DFT results

formula & space group & method & volume [Å3/atom] \\
\hline
triclinic K$_{2}$CdFeCl$_{6}$ & P$\bar{1}$ & r²SCAN+U+rVV10 & 25 \\
tetragonal Sc$_{5}$Sb$_{4}$As & I4/mmm & DFT (r2SCAN) & 24 \\